r2SCAN run on KAu2P2 (space group I4/mmm, tetragonal), same cell size and shape as KRh2P2 finished: theoretical band gap = 0.0 eV